Crystal; Space group; Theory; Remark; Magnetic moment per atom [μB per atom]
TlInSe2; P63/mmc; r2SCAN+rVV10; -; 0.0
antifluorite disodium selenide; No. 225; r2SCAN+rVV10; -; 0.0
AlSbO4; I41md; r2SCAN; -; 0.0
β-molybdenum digermanide; No. 139; r2SCAN; -; 0.0
LiSmSe2; No. 164; r2SCAN+rVV10; 4f moments left out; 0.0
SrCaTi2N4; No. 129; r2SCAN; -; 0.0
NaCrCl3; No. 20; r2SCAN+U+rVV10; -; 0.0
Y3SbSe6; No. 6; r2SCAN+D4; -; 0.0
AgPN2; I-4m2; r2SCAN+rVV10; -; 0.0
ScNiSi; P-6m2; r2SCAN; -; 0.0
BaMoO3(SeO3); No. 156; r2SCAN+U; -; 0.0
Y3Co2B2N3; No. 139; r2SCAN; -; 0.0
ZrTcB4; No. 65; r2SCAN; -; 0.0
PdClF; No. 7; r2SCAN+rVV10; -; 0.0
Mn2Co2As3S; No. 6; PBE; -; 0.0
sulfur(II) bromide; No. 122; rev-vdW-DF2; -; 0.0
Na8Li15F23; No. 2; r2SCAN+rVV10; -; 0.0
V2TeSeI2; No. 44; r2SCAN+rVV10; -; 0.7
CeYb3ThO5; R3m; r2SCAN+U; the magnetic order is undecided; 0.0
AgBiSeBr2; No. 63; HSE06+D3; -; 0.0
BeHfO3; R-3c; PBE; -; 0.0
Tl2NiCoCl6; No. 123; r2SCAN+U+rVV10; -; 0.0
LiMg2NCl2; No. 164; r2SCAN; -; 0.0
Nb5ReRu4; No. 166; PBE; -; 0.0